Q: What does PBEsol give for the (1 0 1) face of cherepanovite (RhAs)?
A: The surface energy is 1.04 J/m².

Q: What does HSE06, on the structure from r2SCAN, of the electrons alone, at long wavelengths give for SrCa3Hf4O12 (space group #6)?
A: The birefringence in HSE06 is 0.013 and the refractive index in HSE06 is 1.966.